[rev-vdW-DF2 with spin-orbit coupling] 8-layer stack of H-MoTe2 in AbA BcB CaC AbA BcB CaC AbA BcB stacking, sites lettered from the bottom, anions in capitals (remark: not checked against measurements): CBM weight on layer 3 from the bottom = 22 %, CBM weight on layer 4 from the bottom = 7 %, CBM weight on layer 5 from the bottom = 2 %, CBM weight on layer 6 from the bottom = 0.00 %, CBM weight on layer 7 from the bottom = 0.00 %, CBM weight on layer 8 from the bottom = 0.00 %